Computed values

With PET-OMAD-S (machine-learned potential), we obtain for In3BP2As2 (space group No. 25) a volume of 22.5 Å³ per atom.

With SevenNet-l3i5 (machine-learned potential), we obtain for a sheet of Ge a mean in-plane Young's modulus of the sheet of 34.45 N/m.